Q: What does HSE06 on r2SCAN geometries give for a Zn atom (neighbours O at 2.01, 2.01, 2.05 and 2.12 Å; nearest metal Ga at 2.68 Å; 2.0 Å from the defect) at an O vacancy (charge +1; the missing O was bonded to 2 Ga and 1 Zn; nearest metals Ga at 1.8 Å, Zn at 2.0 Å, Ga at 2.6 Å, Ga at 3.0 Å and Zn at 3.5 Å) in a-InGaZnO4 cooled at a rate of 3 × 10¹² K/s (remark: not checked against measurements; a learned potential made the glass; the isotropic part lacks core polarization; this form is never the stable one in HSE06)?
A: The isotropic ⁶⁷Zn hyperfine coupling is 40.1 MHz, the principal ⁶⁷Zn hyperfine value (smallest in size) is 36.9 MHz, the principal ⁶⁷Zn hyperfine value (middle in size) is 37.5 MHz and the principal ⁶⁷Zn hyperfine value (largest in size) is 45.8 MHz.